DFT results

Task: estimate the MACE-MPA-0 (machine-learned potential) result for BeAg2SnSe4 [I-4].
Answer: V/N 25.0 Å^3/atom